Computed values

Calculations on FeNiP (P-62m) (+1.8% shear strain between [11-20] and [0001]) with DFT (r2SCAN) yield a density of states within about 0.2 eV of the Fermi energy of 0.607 states/eV per atom, a spin polarization near E_F of -38.38 %, a highest spin magnetic moment among all atomic sites of 2.384 μB, a strain energy E_s of 0.964 meV atom⁻¹ and a shearing stress of 1.581 GPa.

Calculations on monoclinic Ba₂MgIn₃ (Cm, No. 8) (at 2 GPa) with rev-vdW-DF2 yield a density of states within about 0.2 eV of the Fermi energy of 0.531 states/eV per atom.

With LDA (VWN), we obtain for orthorhombic IrCu₃Al₂ (Cmmm, No. 65) a density of states within about 0.2 eV of the Fermi energy of 0.443 states/eV per atom.

Calculations on trigonal ordered Sr₀.₅Ca₀.₅ZnSi (P3̄m1, No. 164) with MS0 yield a density of states within about 0.2 eV of the Fermi energy of 0.182 states/eV per atom.

Calculations on hexagonal YAuGe (P6₃mc, No. 186) with DFT (LDA) yield a density of states within about 0.2 eV of the Fermi energy of 0.244 states/eV per atom.

With PBEsol+SOC, we obtain for V2Ir3 (I4/mmm) a density of states within about 0.2 eV of the Fermi energy of 1.480 states/eV per atom.

With DFT (LDA), we obtain for cubic Co₈N (Fm3̄m, No. 225) a density of states within about 0.2 eV of the Fermi energy of 1.222 states/eV per atom, a spin polarization near E_F of -52.66 % and a highest spin magnetic moment among all atomic sites of 1.825 μB.

Calculations on tetragonal MgNi₂Al (P4/mmm, No. 123) with DFT (PBEsol) yield a density of states within about 0.2 eV of the Fermi energy of 0.539 states/eV per atom, a ⟨v_F⟩ of 4.860 10⁵ m/s, a Hill shear modulus of 53.64 GPa, a Hill-averaged Young's modulus of 140.4 GPa, an elastic stiffness coefficient c11 of 160.3 GPa and an elastic stiffness coefficient c12 of 102.9 GPa.

Calculations on orthorhombic scandium digermanide (ScGe₂) (Cmcm, No. 63) with DFT (r2SCAN) yield a density of states within about 0.2 eV of the Fermi energy of 0.382 states/eV per atom.

With AM05, we obtain for cubic Laves phase NbCr₂ (-1.2% uniaxial strain along [110]) a density of states within about 0.2 eV of the Fermi energy of 1.172 states/eV per atom.

With HSEsol, we obtain for tetragonal Ta₅W (P4/mmm, No. 123) a density of states within about 0.2 eV of the Fermi energy of 0.904 states/eV per atom.

With DFT (PBEsol), we obtain for rhombohedral SrCu₂Cd (R3̄m, No. 166) a density of states within about 0.2 eV of the Fermi energy of 0.419 states/eV per atom, a ⟨v_F⟩ of 7.693 10⁵ m/s, a Hill shear modulus of 20.11 GPa, a Hill-averaged Young's modulus of 53.26 GPa, an elastic stiffness coefficient c11 of 110.7 GPa and an elastic stiffness coefficient c12 of 67.66 GPa.

With DFT (r2SCAN), we obtain for V3Nb3Pt2 (R32) (on the lattice of Ta3Nb3Pt2) a density of states within about 0.2 eV of the Fermi energy of 0.958 states/eV per atom, a spin polarization near E_F of 42.00 % and a highest spin magnetic moment among all atomic sites of 1.200 μB.

With vdW-DF-cx, we obtain for BaSrTa2O6 (P4/mmm) a density of states within about 0.2 eV of the Fermi energy of 0.238 states/eV per atom.

Calculations on LaTiAs (P4/nmm) with hybrid DFT (HSE06) yield a density of states within about 0.2 eV of the Fermi energy of 0.622 states/eV per atom.

Calculations on tetragonal MoAu₃Zn₂ (P4/mmm, No. 123) with DFT (PBEsol) yield a density of states within about 0.2 eV of the Fermi energy of 0.430 states/eV per atom, a Hill shear modulus of 48.16 GPa, a Hill-averaged Young's modulus of 132.1 GPa, an elastic stiffness coefficient c11 of 217.5 GPa, an elastic stiffness coefficient c12 of 152.9 GPa and an elastic stiffness coefficient c13 of 150.3 GPa.

Calculations on hexagonal TaSi (P6̄m2, No. 187) (on the lattice of TaAs) with DFT (PBEsol) yield a density of states within about 0.2 eV of the Fermi energy of 1.097 states/eV per atom and a ⟨v_F⟩ of 2.904 10⁵ m/s.

With DFT (PBEsol), we obtain for cubic Ti₃AuN (Pm3̄m, No. 221) (+3% biaxial strain in the (001) plane, other dimensions held) a density of states within about 0.2 eV of the Fermi energy of 0.937 states/eV per atom, a spin polarization near E_F of 24.07 %, a highest spin magnetic moment among all atomic sites of 0.192 μB, a strain energy E_s of 31.54 meV atom⁻¹ and a mean biaxial stress (tension positive) of 11.69 GPa.

Calculations on tetragonal MoZrCrRu (P4mm, No. 99) with LAK yield a density of states within about 0.2 eV of the Fermi energy of 0.431 states/eV per atom and a ⟨v_F⟩ of 3.649 10⁵ m/s.

With HISS+SOC, we obtain for hexagonal Cu₃Al (P6₃/mmc, No. 194) a density of states within about 0.2 eV of the Fermi energy of 0.257 states/eV per atom.

With DFT (r2SCAN), we obtain for trigonal Pt₂Ga₂Al (P3̄m1, No. 164) (on the lattice of Ni2Ga2Al) a density of states within about 0.2 eV of the Fermi energy of 0.148 states/eV per atom, a directionally averaged bare plasma frequency of 6.285 eV, a free-carrier plasma energy in the ab plane of 6.656 eV, an unscreened plasma frequency along c of 5.467 eV, a bulk resistivity × MFP, directional mean of 14.74 10⁻¹⁶ Ω m² and an in-plane ρλ product of 13.09 10⁻¹⁶ Ω m².

With r2SCAN+SOC, we obtain for tetragonal Zr₄AgGa (I422, No. 97) (-2.4% uniaxial strain along [100]) a density of states within about 0.2 eV of the Fermi energy of 1.079 states/eV per atom.

Calculations on tetragonal Nb₂Pt (I4/mcm, No. 140) (-0.8% biaxial strain in the (001) plane) with DFT (LDA) yield a density of states within about 0.2 eV of the Fermi energy of 0.987 states/eV per atom.

Calculations on tetragonal Ti₃Mo₂Pt (P4/mmm, No. 123) (at 4 GPa) with PBEsol+SOC yield a density of states within about 0.2 eV of the Fermi energy of 0.992 states/eV per atom.